Calculated properties

Within TASK, an O vacancy near the interface of GeO2 on Ge(001) (0.4 Å into the amorphous GeO2 from interface 1, at a site bonded to 2 Ge) (remark: one site in one model; a metastable level in HSE06; the same calculation in HSE06 missed its lab check) is found to have a (-1/-2) charge transition level above the Ge VBM of 0.58 eV. H interstitial close to the Ge(001)/HfO₂ interface (5.3 Å inside the Ge at interface 2, the lower (001) face against HfO₂, bonds to 2 Ge in the +1 charge state and to 1 Ge in the -1 charge state) was studied in r2SCAN (remark: one site in one model; a metastable level in HSE06; its depth differs with its charge; the same calculation in HSE06 missed its lab check), where its (+1/0) charge transition level above the Ge VBM equals 0.26 eV. an O vacancy near the interface of Al2O3 on Ge(001) (0.4 Å into the amorphous Al2O3 from interface 1, the upper (001) face of Ge against Al2O3) was studied in HISS (remark: one site in one model; a metastable level in HSE06; includes a wider rearrangement of the stack; the carrier is trapped on other atoms nearby; its rebonding leaves an atom further out short of a bond; the same calculation in HSE06 missed its lab check), where its (-1/-2) charge transition level above the Ge VBM equals 0.79 eV. a germanium vacancy (V_Ge) in the vicinity of the Ge(001)-SiO₂ interface (4.9 Å on the Ge side of interface 1, site bonded to 4 Ge atoms) was studied in HSE06 (remark: one site in one model; one charge is only metastable; not converged with the cell's size; this method missed its lab check), where its (+1/0) charge transition level above the Ge VBM equals -0.34 eV, its trap depth below the Ge conduction band, +1/0 transition equals 1.01 eV, its thermodynamic transition level ε(+1/0) relative to the valence band maximum of amorphous SiO₂ equals 3.05 eV, its energy from the +1/0 transition level up to the amorphous SiO₂ CBM equals 4.42 eV, its (-2/-3) charge transition level above the Ge VBM equals 0.70 eV and its trap depth below the Ge conduction band, -2/-3 transition equals -0.03 eV.